First-principles data

Formula; Case; Functional; Remark; Result
clean Si(111) 2×2 surface with Si adatoms; neutral Te atom on Si's site, 1.54 nm² cell; r2SCAN+rVV10; "this method missed its lab check; includes a rearrangement of the surface"; "segregation energy from the sixth atomic layer to an adatom site, negative if favourable -2.99 eV; sixth-to-top-layer segregation energy for the site under an adatom, negative if favorable -1.99 eV; E_seg (layer 6 → layer 1, threefold site), negative if favorable -2.49 eV; ΔE_seg(L6→L2), negative for favourable segregation -1.06 eV; ΔE_seg from layer 6 to layer 3, negative when the atom prefers layer 3 -0.72 eV"
clean Ge(111) 2×2 surface with Ge adatoms; neutral Se atom on Ge's site, 1.66 nm² cell; HSE06-D3(BJ)//r2SCAN+rVV10; "r2SCAN+rVV10 missed its lab check; the dopant has lost some of that site's bonds"; "segregation energy from the sixth atomic layer to an adatom site, negative if favourable -2.06 eV; ΔE_seg(L6→L2), negative for favourable segregation -1.74 eV"
clean Si(111) 2×2 surface with Si adatoms; neutral S atom on Si's site, 1.54 nm² cell; r2SCAN+rVV10; "this method missed its lab check; includes a rearrangement of the surface; the dopant has lost some of that site's bonds"; segregation energy from the sixth atomic layer to an adatom site, negative if favourable -1.76 eV
clean Si(111) 2×2 surface with Si adatoms; neutral N atom on Si's site, 1.54 nm² cell; HSE06-D3(BJ)//r2SCAN+rVV10; "r2SCAN+rVV10 missed its lab check; includes a rearrangement of the surface"; "segregation energy from the sixth atomic layer to an adatom site, negative if favourable -0.64 eV; sixth-to-top-layer segregation energy for the site under an adatom, negative if favorable -1.22 eV; E_seg (layer 6 → layer 1, threefold site), negative if favorable -2.05 eV; ΔE_seg(L6→L2), negative for favourable segregation -1.46 eV; ΔE_seg from layer 6 to layer 3, negative when the atom prefers layer 3 -0.91 eV"